Simulation summary

Q: What does r²SCAN give for a Ga atom (bonded to 4 O; 2.62 Å from the defect) at interstitial H (charge +1; as a hydroxyl; nearest metals Zn at 2.3 Å, Zn at 2.4 Å, Zn at 2.5 Å, Ga at 2.6 Å and In at 2.9 Å) in InGaZnO4 (amorphous, quench rate = 3 K/ps) (remark: not checked against measurements; a learned potential made the glass; includes a lasting rearrangement of the glass; without the cell's charged background, about 0.2 eV higher per unit of positive charge; with the core hole its sign may differ)?
A: The initial-state Ga 1s core-level shift (CLS) from the mean Ga binding energy in the defect-free film is 0.08 eV and the initial-state chemical shift of the Ga 1s XPS binding energy from the same atom's defect-free value is -0.01 eV.